Simulation summary

Compound	Space group	System	Theory	Remark	Result
Si	-	Sc interstitial (Sc_{i}), charge +1, spin 1, about C3v symmetry, nucleus: Si with 4 Si at 2.35 to 2.36 Å, 5.97 Å from the atom with the most spin, mean of 3 alike	DFT-HSE06	the ground state is unsure; the isotropic part lacks core polarization	²⁹Si Fermi contact term -8.80 MHz; anisotropic ²⁹Si hyperfine constant b (A∥ = a + 2b) -0.18 MHz
InGaZnO4	P2/m	zinc divacancy (VZn–VZn), cations ordered, energetically most favourable configuration at each charge	DFT-r2SCAN	the pair may not be bound; the supercell may bias an open shell's anisotropy; not checked against measurements	lowest eigenvalue of the elastic dipole tensor in charge state -3, with the Fermi level at the VBM (positive for lattice expansion) -11.0 eV; middle principal elastic dipole moment at charge -3, Fermi level at VBM (sign convention: positive expands the crystal) 1.2 eV; highest elastic dipole principal value for the defect with charge -3, Fermi level at the top of the valence band (expansion positive) 4.7 eV
α-quartz SiO2	-	Mg–vacancy complex (MgSi–VO), charge-state-specific ground-state geometry	DFT-HSE06	not checked against measurements	E_f(strained) − E_f(unstrained) for q = -2 at E_F = E_VBM, hydrostatic ΔV/V_0 = -1.5% 40 meV; E_f(strained) − E_f(unstrained) for q = -2 at E_F = E_VBM, hydrostatic ΔV/V_0 = +1.5% -47 meV; E_form(ε_biax = -2%) − E_form(ε_biax = 0), (001) plane, q = -2, E_F = E_V 106 meV; E_form(ε_biax = +2%) − E_form(ε_biax = 0), (001) plane, q = -2, E_F = E_V -161 meV; formation enthalpy change of the defect in charge state -2 with uniaxial loading along [100] to -1% strain, preferred orientation, Fermi energy at the valence-band edge 10 meV; formation enthalpy change of the defect in charge state -2 with uniaxial loading along [100] to +1% strain, preferred orientation, Fermi energy at the valence-band edge -77 meV
initially bare amorphous HfO2 surface after substitution of 2 F for each of 10.0 O atoms per nm²	-	periodic surface cell, 1.20 nm² in area	r2SCAN+rVV10	a rebuilt layer, which a real surface needn't reach; one patch of a glass that a learned potential made; the slab may be too thin	number of broken back bonds per cell 1
elementary step C2H5* + * → CH3CH* + H* on Ru(0001)	-	-	harmonic transition-state theory on r2SCAN+rVV10//rev-vdW-DF2	the same calculation in rev-vdW-DF2 missed its lab check on barriers	log10 k_fwd (s⁻¹) at 200 °C 11.7; log10 k_fwd (s⁻¹) at 300 °C 11.9; log10 k_fwd (s⁻¹) at 400 °C 12.1; log₁₀(k_−1/s⁻¹), reverse step, per site with θ = 1 for each reacting adsorbate, T = 300 °C 6.4